Ni13Pr3B2 (P6/mmm) by r2SCAN => rigidity modulus 73 GPa, tensile modulus 189 GPa
Sn2Ba3 (P43212) by r2SCAN+rVV10 => rigidity modulus 17 GPa, tensile modulus 43 GPa
Hf2PSe2 (R-3m) by r2SCAN+D4 => rigidity modulus 29 GPa, tensile modulus 72 GPa
La2Si3O9 (P63/m) by r2SCAN => rigidity modulus 32 GPa, tensile modulus 81 GPa
Ga2MoO6 (P42/mnm) by r2SCAN+U+rVV10 => rigidity modulus 105 GPa, tensile modulus 272 GPa
PdAcSi (P63/mmc) by r2SCAN => rigidity modulus 31 GPa, tensile modulus 84 GPa
Zr3C2 (R-3m) by PBEsol => rigidity modulus 81 GPa, tensile modulus 205 GPa
ordered Ba1.5Ca1.5MoN4 (P212121) by r2SCAN => rigidity modulus 32 GPa, tensile modulus 83 GPa